Calculated properties

Within rev-vdW-DF2, NaHfS₂ (space group P6₃/mmc) (remark: the magnetic order is undecided) is found to have a magnetic moment of 0.03 μB per atom.
Within DFT (r2SCAN), Sr₃Ti₂Ge(BO₃)₆ (space group P1̄) is found to have a formation energy of -2.90 eV per atom.